Relaxed structures from a DFT study of interstitial O at the threading screw (c-type) dislocation in AlN (P63mc)

They can include metastable forms and reference structures, such as a clean host or a free molecule. Learned potentials proposed many of the starting structures, and made any amorphous part.

The defect in the dipole's cell (Al336N336O, charge +1, net moment 1 μB), relaxed in r2SCAN:
673
Lattice="17.0646 -18.8737 2.4891 20.2065 18.8737 -2.4891 0 0 9.9566" pbc="T T T"
N 26.644 11.671 -1.421
N 17.358 11.707 -1.335
N 15.789 14.412 -1.33
N 20.45 11.702 -1.21
N 23.55 11.689 -1.239
N 18.888 14.425 -1.106
N 22 14.404 -1.056
Al 14.231 9.901 -1.025
Al 26.672 9.87 -0.876
Al 15.801 7.231 -0.825
Al 17.344 9.905 -0.77
Al 15.776 12.588 -0.837
N 20.439 17.113 -0.806
Al 25.121 7.176 -0.745
Al 20.45 9.894 -0.657
Al 23.561 9.882 -0.693
Al 25.119 12.572 -0.68
Al 17.345 4.509 -0.554
Al 18.896 7.2 -0.647
Al 22.006 7.191 -0.62
Al 18.89 12.597 -0.629
Al 22.006 12.583 -0.579
Al 20.45 4.501 -0.461
Al 23.571 4.491 -0.511
Al 17.317 15.294 -0.518
Al 20.447 15.279 -0.398
Al 18.898 1.812 -0.225
Al 22.011 1.809 -0.21
O 31.603 1.989 -0.177
N 4.927 4.507 -0.115
Al 23.517 -0.878 0.135
Al 1.828 0.88 0.082
Al 4.912 0.879 0.083
Al 36.016 0.873 0.133
N 7.989 4.617 0.091
Al 14.114 -0.922 0.199
Al 7.95 0.925 0.244
Al 32.919 0.889 0.222
N 9.34 2.076 0.169
N 32.88 4.525 0.208
Al 26.561 -0.891 0.325
N 9.603 7.211 0.399
Al 15.766 -3.579 0.495
Al 25.077 -3.593 0.545
Al 6.466 3.595 0.474
N 11.158 9.896 0.544
N 11.066 -4.508 0.597
Al 29.505 -1.064 0.579
N 29.14 0.881 0.639
N 11.164 4.51 0.585
N 29.783 -4.488 0.67
Al 11.069 1.496 0.669
N 29.75 4.41 0.68
Al 12.664 -3.531 0.822
Al 7.986 6.35 0.804
N 12.714 7.212 0.758
Al 26.604 -6.334 0.899
Al 31.404 3.544 0.893
Al 9.456 3.773 0.878
N 28.204 7.155 0.88
N 14.261 9.91 0.877
Al 28.095 -3.723 0.957
N 12.874 1.965 1.036
N 26.641 9.858 1.024
N 7.977 -4.495 1.051
N 31.317 -1.763 1.15
N 26.639 4.449 1.135
N 14.283 4.559 1.096
N 15.818 7.22 1.076
N 17.359 9.916 1.13
N 15.803 12.627 1.059
Al 11.131 -6.29 1.175
N 9.562 -1.743 1.217
Al 11.123 6.308 1.164
N 25.093 7.168 1.152
N 20.451 9.899 1.244
N 23.546 9.887 1.208
N 25.094 12.586 1.222
Al 9.575 -8.998 1.316
Al 29.736 -6.286 1.271
N 4.899 -4.482 1.341
N 17.345 4.479 1.346
Al 29.793 6.239 1.274
N 18.901 7.191 1.253
N 21.998 7.181 1.282
Al 12.676 9.003 1.316
N 18.902 12.619 1.27
N 21.999 12.6 1.32
N 20.441 4.476 1.441
N 23.547 4.464 1.392
N 17.343 15.334 1.371
Al 8.017 -6.308 1.547
Al 9.564 -3.624 1.506
N 6.43 -1.781 1.521
Al 28.228 8.959 1.462
Al 14.225 11.695 1.469
N 20.448 15.307 1.5
Al 31.253 -3.596 1.623
N 34.362 -1.715 1.62
N 28.061 1.638 1.6
N 25.055 1.741 1.603
N 15.766 1.751 1.582
Al 28.201 3.553 1.595
Al 12.706 3.684 1.556
Al 14.238 6.349 1.574
Al 26.667 6.271 1.637
Al 15.788 9.014 1.619
N 3.348 -1.773 1.661
N 18.874 1.771 1.676
N 21.973 1.768 1.691
Al 25.108 8.97 1.715
Al 26.655 11.639 1.66
Al 17.334 11.703 1.741
Al 15.757 14.405 1.73
Al 17.333 6.302 1.813
Al 18.89 8.997 1.797
Al 22 8.988 1.832
Al 23.555 11.677 1.837
Al 6.469 -3.616 1.91
Al 15.771 3.609 1.916
Al 20.442 6.296 1.914
Al 23.554 6.286 1.864
Al 20.444 11.69 1.865
N 17.299 -0.93 1.995
N 20.424 -0.924 1.992
N 23.537 -0.938 2.042
N 1.807 0.922 1.982
N 4.91 0.926 1.988
N 35.956 0.934 2.028
Al 25.102 3.584 1.976
Al 18.88 14.393 1.967
Al 22.001 14.376 2.02
Al 3.358 -3.605 2.069
N 14.091 -0.977 2.119
N 7.953 0.936 2.108
N 32.729 1.024 2.13
Al 18.879 3.603 2.079
Al 21.988 3.599 2.098
N 26.619 -0.982 2.223
Al 7.886 -0.892 2.216
Al 10.673 -0.723 2.196
Al 14.132 0.947 2.188
N 18.886 -14.373 2.323
N 18.87 -3.61 2.265
N 21.985 -3.614 2.29
Al 4.897 -0.916 2.329
Al 32.773 -0.873 2.268
Al 17.309 0.911 2.34
Al 20.443 17.068 2.268
N 15.775 -14.366 2.411
N 20.431 -6.294 2.443
N 15.75 -3.619 2.39
N 25.096 -3.633 2.449
Al 1.801 -0.911 2.368
Al 35.951 -0.905 2.373
Al 29.349 0.606 2.445
Al 26.464 0.828 2.372
Al 20.417 0.91 2.379
Al 23.5 0.903 2.379
N 10.979 0.993 2.428
N 6.482 3.619 2.38
N 17.329 -11.683 2.508
N 20.437 -11.677 2.48
N 18.88 -8.987 2.518
N 17.32 -6.297 2.492
N 23.544 -6.304 2.545
N 23.53 -11.646 2.602
N 15.774 -8.998 2.629
N 21.985 -8.977 2.554
N 14.219 -11.669 2.686
N 25.102 -8.996 2.737
N 14.207 -6.342 2.689
N 12.635 -3.686 2.727
Al 15.737 -1.768 2.729
Al 18.864 -1.781 2.671
Al 21.971 -1.786 2.698
N 29.765 -1.134 2.732
Al 3.366 1.78 2.667
N 9.56 3.697 2.737
N 8.031 6.328 2.704
Al 20.439 -15.296 2.847
N 26.645 -6.332 2.799
N 28.181 -3.723 2.83
Al 25.059 -1.809 2.84
Al 6.445 1.783 2.767
Al 34.41 1.787 2.775
N 31.311 3.655 2.801
Al 17.345 -15.292 2.865
N 12.643 -9.001 2.882
Al 20.424 -4.478 2.921
Al 14.262 -15.286 3.032
Al 18.891 -12.594 3.027
N 11.083 -11.701 2.992
Al 17.325 -4.477 2.969
Al 23.522 -4.49 3.015
Al 9.501 1.85 3.038
Al 4.92 4.485 2.961
Al 15.794 -12.587 3.128
Al 21.98 -12.587 3.075
Al 17.342 -9.893 3.141
Al 20.433 -9.886 3.106
Al 18.882 -7.182 3.072
Al 21.974 -7.179 3.103
N 11.083 -6.311 3.076
N 11.164 6.284 3.065
Al 23.517 -9.871 3.223
N 9.536 -9.006 3.214
Al 15.793 -7.201 3.192
N 29.781 -6.276 3.173
Al 14.241 -4.54 3.175
Al 28.138 -1.925 3.179
Al 7.985 4.524 3.222
Al 32.918 4.543 3.246
N 29.743 6.272 3.176
N 12.713 8.983 3.217
Al 14.24 -9.882 3.321
Al 25.066 -7.203 3.285
Al 26.591 -4.539 3.302
Al 12.724 -1.962 3.315
Al 12.697 -12.569 3.375
N 7.957 -6.341 3.447
N 9.423 -3.733 3.375
Al 31.399 1.96 3.438
N 28.195 8.97 3.363
N 14.265 11.689 3.367
Al 26.636 -9.875 3.475
Al 12.679 -7.206 3.474
N 31.301 -3.507 3.519
N 12.674 3.526 3.454
N 28.075 3.678 3.48
N 14.253 6.28 3.469
N 26.613 6.307 3.539
Al 9.571 7.196 3.471
N 15.809 8.988 3.517
Al 11.125 -9.907 3.619
Al 28.185 -7.187 3.588
N 25.083 8.983 3.616
Al 11.125 9.893 3.625
N 17.359 11.698 3.638
N 26.636 11.658 3.562
N 15.817 14.411 3.618
Al 11.1 -4.52 3.662
Al 11.079 4.501 3.683
Al 29.742 4.494 3.748
N 17.348 6.276 3.712
N 18.902 8.986 3.697
N 21.995 8.985 3.734
N 23.548 11.694 3.738
Al 9.567 -7.219 3.832
Al 29.714 -4.505 3.775
N 6.428 -3.584 3.82
N 10.961 -1.379 3.794
N 15.787 3.566 3.807
N 20.442 6.278 3.814
N 23.534 6.274 3.767
Al 12.666 7.197 3.848
N 20.452 11.697 3.767
N 25.066 3.563 3.885
Al 28.218 7.186 3.947
N 18.905 14.407 3.869
N 22.008 14.403 3.922
N 3.339 -3.577 3.968
N 29.656 1.327 3.989
N 18.883 3.576 3.977
N 21.976 3.572 3.998
Al 14.227 9.894 3.956
N 7.905 -0.874 4.063
N 14.124 0.866 4.103
Al 14.199 4.493 4.15
Al 26.664 9.866 4.105
Al 15.783 12.59 4.128
Al 7.967 -4.603 4.166
Al 9.287 -2.063 4.198
N 4.882 -0.881 4.228
N 32.773 -0.816 4.158
N 26.515 0.84 4.212
N 17.304 0.877 4.232
Al 26.605 4.571 4.244
Al 15.777 7.199 4.153
Al 25.093 7.207 4.235
Al 17.337 9.894 4.205
N 20.468 17.105 4.169
Al 31.082 -1.735 4.268
N 1.792 -0.881 4.267
N 35.945 -0.873 4.265
N 20.415 0.88 4.277
N 23.496 0.871 4.276
Al 12.461 1.769 4.262
Al 27.928 2.001 4.306
Al 18.883 7.195 4.329
Al 20.445 9.891 4.321
Al 23.553 9.891 4.286
Al 18.894 12.586 4.347
Al 25.119 12.575 4.298
Al 4.902 -4.51 4.418
Al 17.311 4.499 4.421
Al 21.992 7.195 4.359
Al 22.006 12.584 4.399
Al 20.427 4.501 4.517
Al 23.531 4.501 4.468
Al 17.343 15.268 4.451
N 15.803 -1.824 4.625
N 18.889 -1.81 4.57
N 21.998 -1.813 4.598
N 3.392 1.808 4.566
Al 15.704 1.805 4.601
Al 20.459 15.273 4.578
N 20.437 -15.264 4.748
Al 3.349 -1.812 4.745
Al 6.435 -1.814 4.658
N 25.123 -1.825 4.736
Al 34.346 -1.787 4.654
N 6.528 1.806 4.669
Al 18.853 1.81 4.746
Al 25.028 1.809 4.731
N 34.464 1.833 4.668
N 17.327 -15.26 4.765
N 20.44 -4.498 4.821
Al 21.958 1.809 4.776
N 14.215 -15.248 4.927
N 18.887 -12.577 4.926
N 17.331 -4.506 4.868
N 23.559 -4.505 4.918
N 9.71 1.855 4.896
N 4.95 4.498 4.863
N 15.774 -12.571 5.028
N 21.994 -12.571 4.976
N 17.335 -9.894 5.04
N 20.441 -9.883 5.007
N 18.886 -7.193 4.972
N 21.995 -7.187 5.004
N 28.298 -1.849 5.041
N 23.547 -9.875 5.123
N 15.79 -7.225 5.09
N 14.265 -4.617 5.071
N 12.91 -2.077 5.149
Al 17.343 -0.881 5.067
Al 20.435 -0.883 5.07
Al 23.541 -0.886 5.122
Al 1.838 0.882 5.057
Al 4.948 0.877 5.071
Al 36.02 0.887 5.087
N 8.067 4.515 5.112
N 32.939 4.639 5.136
Al 17.33 -17.088 5.171
N 14.217 -9.876 5.219
N 25.108 -7.202 5.183
N 26.675 -4.521 5.194
Al 14.302 -0.926 5.225
Al 8.14 0.92 5.173
N 12.664 -12.538 5.263
Al 18.886 -3.577 5.344
Al 26.706 -0.93 5.258
Al 32.992 0.921 5.298
N 31.608 2.106 5.283
Al 18.892 -14.393 5.401
N 26.672 -9.884 5.374
N 12.65 -7.212 5.376
Al 21.987 -3.581 5.368
N 9.616 7.198 5.368
Al 15.797 -14.387 5.496
N 11.094 -9.901 5.52
N 28.236 -7.194 5.488
Al 20.435 -6.276 5.522
Al 15.79 -3.595 5.456
Al 25.088 -3.59 5.542
Al 6.49 3.578 5.469
N 11.159 9.889 5.524
Al 17.347 -11.691 5.586
Al 20.437 -11.686 5.558
Al 18.89 -8.983 5.595
Al 21.981 -8.976 5.635
Al 17.342 -6.284 5.567
Al 23.534 -6.283 5.627
N 11.088 -4.511 5.561
Al 11.181 -1.5 5.646
N 11.185 4.505 5.576
N 29.74 4.482 5.649
Al 23.521 -11.67 5.69
Al 15.804 -8.998 5.709
N 9.538 -7.212 5.734
N 29.806 -4.492 5.666
N 12.71 7.198 5.744
Al 14.25 -11.668 5.759
Al 25.083 -8.988 5.816
Al 14.268 -6.35 5.782
Al 29.852 1.616 5.795
Al 9.589 3.528 5.799
Al 8.026 6.294 5.775
Al 26.634 -6.299 5.873
Al 12.797 -3.774 5.856
Al 28.188 -3.554 5.892
Al 31.479 3.828 5.932
N 28.191 7.191 5.851
N 14.262 9.896 5.854
Al 12.682 -8.999 5.959
N 9.374 -1.967 6.011
N 14.27 4.491 6.032
N 15.811 7.198 6.049
N 26.646 9.889 6.006
N 15.833 12.574 6.03
Al 11.129 -11.689 6.074
Al 11.129 -6.308 6.14
N 7.966 -4.56 6.071
N 28.015 1.943 6.138
N 26.597 4.545 6.147
N 25.081 7.203 6.137
N 17.365 9.894 6.105
N 31.317 -1.699 6.229
N 12.685 1.739 6.2
Al 11.12 6.287 6.155
Al 29.782 6.298 6.25
N 18.901 7.187 6.23
N 20.453 9.898 6.223
N 23.545 9.9 6.187
N 18.912 12.606 6.25
N 25.105 12.6 6.198
Al 9.575 -9.002 6.291
Al 29.737 -6.281 6.262
N 4.901 -4.477 6.319
N 17.344 4.482 6.324
N 21.994 7.187 6.26
Al 12.677 8.992 6.295
N 22.006 12.603 6.299
N 20.441 4.477 6.418
N 23.534 4.476 6.368
Al 28.23 8.986 6.443
Al 14.233 11.681 6.44
N 17.372 15.309 6.359
Al 8.011 -6.349 6.549
Al 9.544 -3.686 6.532
N 15.815 1.779 6.505
Al 12.685 3.621 6.488
Al 14.232 6.305 6.528
N 20.465 15.303 6.478
Al 31.294 -3.59 6.551
N 3.37 -1.771 6.646
N 6.481 -1.752 6.554
N 34.438 -1.764 6.561
N 18.889 1.774 6.648
N 25.065 1.764 6.616
Al 28.166 3.69 6.611
Al 26.654 6.335 6.644
Al 15.786 8.997 6.592
Al 26.677 11.678 6.639
N 21.985 1.771 6.676
Al 25.109 8.998 6.7
Al 17.351 11.674 6.72
Al 15.82 14.318 6.723
Al 17.334 6.301 6.791
Al 23.551 6.297 6.844
Al 18.895 8.99 6.776
Al 22.003 8.992 6.812
Al 20.453 11.687 6.845
Al 23.565 11.688 6.816
Al 6.477 -3.61 6.889
Al 15.777 3.614 6.893
Al 20.443 6.296 6.893
Al 18.906 14.378 6.948
N 17.341 -0.928 6.973
N 20.443 -0.922 6.971
N 23.556 -0.927 7.018
N 1.843 0.921 6.957
N 4.957 0.927 6.966
N 36.028 0.93 6.989
Al 25.094 3.614 6.962
Al 22.018 14.378 6.999
N 17.347 -17.058 7.067
Al 3.366 -3.603 7.05
N 14.296 -0.94 7.091
Al 30.111 -0.705 7.119
N 8.162 0.974 7.093
Al 18.883 3.605 7.054
Al 21.99 3.603 7.081
N 18.884 -3.61 7.245
N 26.73 -0.971 7.171
Al 8.116 -0.949 7.162
Al 11.579 0.714 7.179
Al 14.363 0.888 7.2
Al 26.644 0.938 7.223
N 33.018 0.915 7.169
Al 20.474 17.064 7.248
N 18.897 -14.374 7.302
N 21.995 -3.612 7.268
Al 1.826 -0.912 7.345
Al 4.938 -0.913 7.311
Al 32.96 -0.919 7.26
Al 35.997 -0.91 7.336
Al 17.347 0.914 7.315
N 15.788 -14.36 7.395
N 20.438 -6.296 7.422
N 15.772 -3.621 7.362
N 25.108 -3.618 7.438
N 11.268 -1.002 7.409
Al 20.434 0.912 7.358
Al 23.531 0.912 7.368
N 6.504 3.616 7.364
N 17.339 -11.679 7.486
N 20.448 -11.682 7.459
N 18.887 -8.988 7.496
N 21.995 -8.986 7.534
N 17.33 -6.299 7.468
N 23.551 -6.301 7.526
N 29.987 1.055 7.548
N 23.555 -11.677 7.586
N 15.784 -8.986 7.608
Al 3.398 1.781 7.641
N 14.241 -11.633 7.658
N 25.107 -9.002 7.713
N 14.224 -6.327 7.682
N 12.692 -3.7 7.716
Al 18.888 -1.78 7.654
Al 21.988 -1.783 7.674
Al 6.519 1.766 7.702
N 9.618 3.682 7.704
N 8.044 6.338 7.666
Al 17.354 -15.29 7.845
Al 20.452 -15.297 7.825
N 26.655 -6.34 7.765
N 28.208 -3.694 7.788
Al 15.808 -1.784 7.751
Al 25.098 -1.773 7.778
Al 34.538 1.791 7.787
N 31.376 3.725 7.786
N 12.649 -8.987 7.86
Al 17.339 -4.482 7.944
Al 20.434 -4.479 7.899
Al 4.932 4.478 7.942
Al 14.258 -15.265 7.994
Al 18.898 -12.594 8.005
N 11.092 -11.674 7.979
N 11.088 -6.284 8.042
Al 23.531 -4.483 7.997
Al 12.751 -1.853 8.02
Al 31.56 1.887 7.974
Al 15.802 -12.577 8.102
Al 21.992 -12.596 8.057
Al 17.348 -9.89 8.12
Al 20.439 -9.889 8.085
Al 18.889 -7.183 8.05
Al 21.981 -7.183 8.082
N 11.168 6.306 8.056
Al 23.53 -9.89 8.2
N 9.539 -8.981 8.193
Al 15.805 -7.194 8.179
N 29.779 -6.292 8.161
Al 14.269 -4.523 8.202
Al 26.609 -4.546 8.244
Al 8.014 4.538 8.151
N 29.751 6.27 8.151
N 12.716 8.996 8.195
Al 14.252 -9.86 8.301
Al 25.073 -7.207 8.258
Al 28.086 -1.97 8.34
Al 9.53 1.96 8.293
Al 32.958 4.546 8.274
N 28.198 8.964 8.344
N 14.266 11.694 8.34
Al 12.732 -12.505 8.359
Al 12.684 -7.192 8.447
N 7.997 -6.28 8.444
N 31.419 -3.68 8.435
N 9.575 -3.53 8.43
N 12.827 3.728 8.357
N 14.294 6.336 8.429
Al 26.638 -9.888 8.451
N 28.261 3.506 8.492
N 26.658 6.251 8.539
Al 9.572 7.201 8.454
N 15.82 9.008 8.492
Al 11.128 -9.882 8.6
Al 28.185 -7.195 8.571
Al 11.152 4.517 8.642
N 25.097 8.969 8.598
Al 11.124 9.891 8.602
Al 11.172 -4.501 8.66
Al 29.749 -4.507 8.728
N 29.83 -1.346 8.717
Al 29.833 4.49 8.732
N 17.362 6.286 8.694
N 23.549 6.268 8.743
N 18.907 8.991 8.677
N 22 8.984 8.713
Al 9.584 -7.195 8.824
N 6.46 -3.567 8.78
N 11.289 1.371 8.775
N 15.82 3.58 8.803
N 20.453 6.279 8.793
Al 12.684 7.213 8.814
N 3.359 -3.575 8.949
Al 28.573 1.621 8.943
N 25.108 3.564 8.85
Al 28.236 7.176 8.938
N 14.345 0.869 9.047
N 18.908 3.577 8.954
N 22.004 3.575 8.979
Al 8.049 -4.493 9.125
N 8.122 -0.869 9.077
N 32.903 -0.89 9.146
N 26.777 0.912 9.129
Al 14.282 4.6 9.149
Al 31.442 -2.015 9.239
Al 9.789 -1.77 9.234
N 1.819 -0.883 9.245
N 4.939 -0.88 9.204
N 35.986 -0.879 9.238
N 17.366 0.879 9.214
Al 12.963 2.059 9.18
Al 26.711 4.453 9.204
N 20.454 0.882 9.256
N 23.576 0.882 9.258
Al 4.933 -4.497 9.394
N 3.369 1.81 9.54
Al 6.542 -1.807 9.574
N 18.865 -1.807 9.554
N 21.981 -1.809 9.573
N 6.45 1.823 9.598
Al 15.814 1.812 9.643
Al 25.185 1.803 9.645
N 17.343 -15.26 9.746
N 20.452 -15.264 9.724
Al 3.387 -1.81 9.716
N 15.726 -1.808 9.652
N 25.074 -1.811 9.676
Al 34.437 -1.816 9.677
N 34.459 1.811 9.684
N 17.307 -4.496 9.847
N 20.429 -4.495 9.8
N 14.236 -15.251 9.9
N 18.89 -12.574 9.905
N 23.544 -4.504 9.896
N 12.543 -1.859 9.878
N 15.779 -12.564 10.002
N 21.998 -12.576 9.956
N 17.329 -9.883 10.02
N 20.438 -9.882 9.985
N 18.876 -7.188 9.951
N 21.987 -7.188 9.981
Al 20.422 -0.882 10.048
Al 17.372 -17.09 10.148
N 23.542 -9.88 10.097
N 15.767 -7.194 10.075
N 26.621 -4.593 10.14
N 14.187 -4.517 10.093
Al 17.308 -0.879 10.056
N 14.216 -9.867 10.2
N 25.09 -7.222 10.156
N 27.958 -2.032 10.193
N 12.685 -12.536 10.257
N 12.636 -7.2 10.345
Al 18.872 -3.575 10.322
Al 21.976 -3.578 10.346
Al 18.903 -14.39 10.379
N 26.67 -9.883 10.353
Al 15.812 -14.379 10.466
Al 20.44 -11.686 10.536
N 11.095 -9.894 10.498
N 28.224 -7.197 10.473
Al 17.332 -6.274 10.549
Al 20.428 -6.274 10.5
Al 17.349 -11.684 10.564
Al 18.887 -8.979 10.574
Al 21.979 -8.976 10.61
Al 23.527 -6.285 10.601
Al 14.262 -11.658 10.747
Al 23.526 -11.673 10.659
Al 15.796 -8.979 10.689
N 9.541 -7.204 10.721
Al 25.074 -8.998 10.793
Al 14.228 -6.294 10.754
Al 12.681 -8.986 10.938
Al 11.137 -11.685 11.05
N 17.335 -17.064 12.05
